First-principles data

Y8Co (P-62m) by r²SCAN → average Bader charge of Y 0.29 e, average Bader charge of Co -2.34 e
C26H28N6 (P-1) by r²SCAN+rVV10 → dNN(C–H) 1.08 angstrom, dNN(C–N) 1.34 angstrom
NbPS (Immm) by r²SCAN → sulfur electric field gradient (Vzz) -4.68 ×10²¹ V/m², EFG asymmetry (S) 0.33, absolute value of eQV_zz/h at the sulfur nucleus 7.85 MHz, position of the highest-frequency peak in the sulfur NQR spectrum 3.99 MHz
YMgPdAu (F-43m) by r²SCAN → mean Bader basin volume V_Bader of Y 14.5 Å3, mean Bader basin volume V_Bader of Mg 6.5 Å3, mean Bader basin volume V_Bader of Pd 27.3 Å3, mean Bader basin volume V_Bader of Au 30.7 Å3
CaCu9Ge4 (I4/mcm) by r²SCAN → L* 85, CIELAB a* -2, b* 8, CIELAB chroma C* 8
Tl2Cu2USe4 (C2/m) by r²SCAN+rVV10 shifted to the HSE06 gap → refractive index n for 589 nm light polarised at 4° to the c axis 3.11, index of refraction for b-polarized light (589 nm) 3.39, refractive index at 589 nm for light polarized almost perpendicular to the bc plane 3.42
ZrW4O12 (I4/mmm) by r²SCAN+U → average Bader charge of Zr 2.66 e, average Bader charge of W 2.94 e, average Bader charge of O -1.20 e
Tl2VBr6 (C2/m) by HSE06 → size of the largest magnetic moment inside any vanadium atomic sphere 1.04 Bohr magnetons
Ca3Y3Sn4 (Amm2) by r²SCAN → L* 75, CIELAB a* -3, b* 3, CIELAB chroma C* 4
Sc2Te3 (Immm) by r²SCAN+rVV10 → mean Bader basin volume V_Bader of Sc 11.8 Å3, mean Bader basin volume V_Bader of Te 42.1 Å3
Li4AgU3S8 (R-3m) by r²SCAN → magnetic moment 0.44 μB/atom
BaGa2SnSe6 (C2/c) by r²SCAN+rVV10 shifted to the HSE06 gap → theoretical absorption onset relative to the band gap 0.06 eV, lowest photon energy with direct absorption coefficient α_dir ≥ 10 μm⁻¹ 2.39 eV, direct absorption coefficient at 589 nm 3.8 per μm, photovoltaic efficiency limit of a 0.5 μm film from direct optical transitions 29.0 %
C12H14AgF6N6P (C2/c) by r²SCAN+rVV10 → mh* along a 2.1 m_0, effective hole mass parallel to b 12 m_0
ScGaGe (Cmmm) by r²SCAN → (ρλ)_max (worst transport axis) 13.6 ×10⁻¹⁶ Ω m²
YIn8 (I4/mmm) by r²SCAN → interband imaginary permittivity ε″ at 3 eV 7.5, interband imaginary permittivity ε″ at 5 eV 2.1
Mo3Rh2Ir3 (Immm) by r²SCAN → average interband dielectric loss factor ε″ over the 800–2500 nm band 71